crystal	space group	system	functional	remark	result	experiment
AgMnO2	C2/m, monoclinic	-	hybrid DFT (HSE06)	not the ground state; without LO-TO splitting	highest zone-center phonon frequency 670 cm⁻¹	-
AlCu2Ni	I4/mmm, tetragonal	-	DFT (PBEsol)	-	resistivity at 300 K 6.2 μΩ cm	-
Au2InPd2Sb	P-4m2, tetragonal	-	vdW-DF-cx	-	density of states within about 0.2 eV of the Fermi level 0.536 states/eV per atom	-
BNi2	I4/mcm, tetragonal	at 8 GPa	DFT (r2SCAN)	-	density of states within about 0.2 eV of the Fermi level 0.564 states/eV per atom	-
K2Cd2SnTe4	C2/m	-	DFT (LDA)	-	volume 32.5 Å³ per atom	-
MoCu3Zn2	P4/mmm	-	hybrid DFT (HSE06)	doubtful: it includes the strain energy of another functional's geometry	formation energy 0.05 eV per atom	-
MnNi2Al	Fm-3m	-	DFT (LDA)	-	net magnetic moment 0.94 μB per atom	-
O4SrW	I41/a, tetragonal	on the lattice of BaWO4	hybrid DFT (HSE06)	-	theoretical smallest direct gap 6.099 eV	-
Fe2C	I4/mcm	on the lattice of Fe2B	hybrid DFT (HSE06)	-	net magnetic moment 1.94 μB per atom	unstrained Fe2C (χ, C2/c): saturation moment per atom 1.17 μB
CNNb2V2	P3m1, trigonal	-	BEEF-vdW	-	formation energy -0.61 eV per atom	-
Ba2AuAl7	P-4m2	-	hybrid DFT (HSE06)	-	density of states within about 0.2 eV of the Fermi level 0.302 states/eV per atom	-
Ba6BiBr3Sb2	C2/m, monoclinic	-	DFT (PBEsol)	-	bulk modulus 22 GPa	-
As2B4BiN	I-4, tetragonal	-	DFT (PBEsol)	-	lowest optical phonon at the zone centre (negative if imaginary) 154.4 cm⁻¹	-
Ag2BaGaSn	Imm2, orthorhombic	-	DFT (r2SCAN)	-	formation energy -0.38 eV per atom	-
Co4P4SeS3	R3	+2.4% biaxial strain in the (10-10) plane	DFT (PBEsol)	-	energy relative to the unstrained cell 16.43 meV/atom; mean in-plane stress, positive in tension 8.032 GPa	-
Ga2S2Te	I41md, tetragonal	-3% uniaxial strain along [100]	PET-OMAD-S (machine-learned potential)	-	energy relative to the unstrained cell 3.612 meV/atom; uniaxial stress, positive in tension -1.230 GPa	-